Simulation summary

We ran DFT-HSE06 on N-vacancy defect near the interface between SiO$_2$ and GaN(1$\bar{1}$00) (3.4 Å into the GaN from interface 2, site bonded to 4 Ga) (remark: one site in one model; a metastable level; this method missed its lab check; includes rebonding) and found that its vertical transition level relative to the valence band maximum of GaN, q = +3 → +2 is 1.66 eV, its Franck-Condon relaxation energy in charge state +2 after the vertical transition from +3 is 1.04 eV, its vertical transition level relative to the valence band maximum of GaN, q = +2 → +3 is -0.29 eV, its Franck-Condon relaxation energy in charge state +3 after the vertical transition from +2 is 0.92 eV and its configuration-coordinate difference ΔQ between the +3 and +2 charge states is 4.6 amu^½ Å. When an N vacancy in the near-interface region of Si$_3$N$_4$ on polar-face GaN (depth 5.1 Å in a-Si$_3$N$_4$ from interface 1 with the Ga face (0001) of GaN, site with 3 Si neighbours) is calculated with DFT-HSE06 (remark: one site in one model; includes a wider rearrangement of the stack; this method missed its lab check), the vertical transition level relative to the valence band maximum of GaN, q = 0 → -1 is 3.75 eV, the Franck-Condon relaxation energy in charge state -1 after the vertical transition from 0 is 0.90 eV, the vertical transition level relative to the valence band maximum of GaN, q = -1 → 0 is 1.95 eV, the Franck-Condon relaxation energy in charge state 0 after the vertical transition from -1 is 0.90 eV and the configuration-coordinate difference ΔQ between the 0 and -1 charge states is 2.1 amu^½ Å. When an N vacancy near the interface of pseudomorphic Al0.25Ga0.75N on GaN(0001) (6.1 Å into the Al0.25Ga0.75N from interface 1, the Ga face, (0001), of GaN against Al0.25Ga0.75N, at a site bonded to 1 Al + 3 Ga) is calculated with DFT-HSE06 (remark: one site in one model; a metastable level; this method missed its lab check), the vertical transition level relative to the valence band maximum of GaN, q = +3 → +2 is 1.56 eV, the Franck-Condon relaxation energy in charge state +2 after the vertical transition from +3 is 1.02 eV and the configuration-coordinate difference ΔQ between the +3 and +2 charge states is 3.9 amu^½ Å. When a Ga vacancy near the interface of Al2O3 on GaN(0001) (0.8 Å into the GaN from interface 1, the Ga face, (0001), of GaN against Al2O3, at a site bonded to 3 N + 1 O) is calculated with DFT-HSE06 (remark: one site in one model; a metastable level; the defect moves or rebonds away from this site; includes a wider rearrangement of the stack; not converged with the cell's size; this method missed its lab check; includes rebonding), the vertical transition level relative to the valence band maximum of GaN, q = +2 → +1 is 3.52 eV, the Franck-Condon relaxation energy in charge state +1 after the vertical transition from +2 is 1.57 eV, the vertical transition level relative to the valence band maximum of GaN, q = +1 → +2 is 0.69 eV, the Franck-Condon relaxation energy in charge state +2 after the vertical transition from +1 is 1.26 eV and the configuration-coordinate difference ΔQ between the +2 and +1 charge states is 4.5 amu^½ Å.